{"formula": "MgZnSi2P4", "sg": "I-4, no. 82", "xc": "r2SCAN", "electronic permittivity": 8.62, "ionic permittivity": 2.11, "refractive index": 2.94, "birefringence": 0.019, "reflectance below the gap": 0.242, "electronic polarisability [Å³ per formula unit]": 27.3}